DFT results

Calculations on Mn3N (Cmmm) with DFT (r2SCAN) yield a density of 6.10 g/cm³, an energy above competing phases of 7 meV/atom, a cohesive energy of 3.99 eV/atom and a states at Fermi level of 0.42 per eV per atom.

With DFT (r2SCAN), we obtain for orthorhombic N2 Si2 Zn1 (Cmc2_1) a magnetic moment of 0.0 μB per atom.

With r2SCAN+rVV10, we obtain for the (11-1) surface of wolframite-type MgMoO4 (P2/c) a surface energy of 1.0 J/m².

With DFT (r2SCAN), we obtain for Heusler Cu2TiAl a shear modulus of 67 GPa and a Young's modulus of 175 GPa.

Calculations on the (110) surface of MgBe3O4 (I-42m) with DFT (r2SCAN) yield a surface energy of 1.4 J/m².

With DFT (r2SCAN), we obtain for tetragonal Pd4 Ru5 V7 (P4mm) a largest atomic moment of 1.12 μB, a magnetisation of 0.03 T, a size of the spin polarisation at Fermi level of 13 % and a lead of parallel spins over the best other order of -11 meV per magnetic atom.

With DFT (r2SCAN), we obtain for triclinic O12 P2 Si1 Sn3 (P1) a magnetic moment of 0.0 μB per atom.

Calculations on tetragonal Ba1 Be4 N12 Sr9 Ti2 (P4/nmm) with hybrid DFT (HSE06) yield a calculated band gap of 1.6 eV.

With DFT (r2SCAN), we obtain for hexagonal Ac1 Ni5 (P6/mmm) a spin polarisation of the current, negative for the minority spin of 9 %, a lowest plasma frequency of any direction of 3.71 eV, a highest plasma frequency of any direction of 4.32 eV, a resistivity times mean free path of 12.5 10⁻¹⁶ Ω m², a resistivity times mean free path, along the best axis of 10.0 10⁻¹⁶ Ω m² and a resistivity times mean free path, along the worst axis of 14.3 10⁻¹⁶ Ω m².

With DFT (r2SCAN), we obtain for cubic Bi1 Lu3 O6 (Ia-3) a bulk modulus of 155 GPa.

Calculations on tetragonal Ba1 Ge1 Mg1 (P4/nmm) with DFT (r2SCAN) yield a density of 4.51 g/cm³, an energy above competing phases of -102 meV/atom, a cohesive energy of 3.19 eV/atom and a states at Fermi level of 0.08 per eV per atom. Measurements on Ba1 Ge1 Mg1 (P4/nmm) find a density of 4.54 g/cm³ (anti-PbFCl type, directly measured density).

With DFT (r2SCAN), we obtain for tetragonal Al2 Tb3 (P4_2/mnm) a volume of 26 Å³ per atom.